## InAl2GaP2Sb2 (space group Pm)
DFT-LDA results
remark: doubtful: it includes the strain energy of another functional's geometry
enthalpy of formation: -0.24 eV per atom

## 2H-SnS2 (space group P-3m1, #164)
DFT-LDA results
V/N: 21.7 Å3/atom

## ZnHgO2 (space group C2/c, #15), -1.5% biaxial strain parallel to (001)
r²SCAN results
largest Hg–ligand distance in the first coordination shell: 2.008 Å
relative change in the (001) interplanar spacing: 2.297 %

## Cu4Ni2Sn3Sb3 (space group R32)
WC results
enthalpy of formation: -0.03 eV per atom